Calculations on hexagonal Au₂B (P6₃/mmc, hexagonal) with r2SCAN yield a formation energy per atom of 0.52 eV atom⁻¹.
Calculations on CaHf2Ir2 (Fmmm) with r2SCAN yield a density of states within about 0.4 eV of the Fermi energy of 0.587 states/eV per atom.
Calculations on orthorhombic IrGaS (Pmn2₁, orthorhombic) with MS2 yield a formation energy per atom of -0.38 eV atom⁻¹.
With LDA, we obtain for cubic La₃InS (Pm3̄m, cubic) a volume of 31.3 Å³ per atom.
With r²SCAN+SOC, we obtain for tetragonal HfIr₂Zn (P4/mmm, tetragonal) a density of states within about 0.2 eV of the Fermi energy of 0.183 states/eV per atom and a Fermi velocity averaged over the Fermi surface of 5.618 10⁵ m/s.
With r2SCAN, we obtain for tetragonal MgCdZn₂ (I4/mmm, tetragonal) (remark: doubtful) a Fermi velocity averaged over the Fermi surface of 12.01 10⁵ m/s.
With r²SCAN+D3(BJ), we obtain for HfV2S4Se2 (P-3m1) (remark: without LO-TO splitting) a maximum zone-center phonon frequency (no LO-TO splitting) of 358 cm^-1.
Calculations on cubic IrRhCdGa (F4̄3m, cubic) with PBEsol (remark: without LO-TO splitting) yield a maximum zone-center phonon frequency (no LO-TO splitting) of 213 cm^-1.